DFT results

| formula | system | method | remark | Arrhenius activation energy of molecular desorption (250 °C) [eV] | log10 of the rate constant of molecular desorption in s⁻¹ (150 °C) | log10 of the rate constant of molecular desorption in s⁻¹ (250 °C) | log10 of the rate constant of molecular desorption in s⁻¹ (350 °C) |
|---|---|---|---|---|---|---|---|
| hydroxyl-covered hexagonal La2O3(0001) (OH coverage 10.0 nm⁻²) | bis(ethylcyclopentadienyl)ruthenium adsorbed on a full inhibitor layer of aniline (bound by aniline + OH* → C6H6N* + H2O; 3.3 per nm²), less one molecule per cell,, 1.20 nm² cell | transition-state theory on rev-vdW-DF2//r2SCAN+rVV10 | not checked against measurements; the slab has a lower form; the surface has many forms, and lower ones may exist; with estimated vibrations | 0.68 | 10.1 | 11.7 | 12.7 |